DFT results

compound & symmetry & functional & n (E ⊥ c) & n (E ∥ c) \\
\hline
Be2SeS & P-4m2, #115 & r2SCAN meta-GGA & 2.297 & 2.298 \\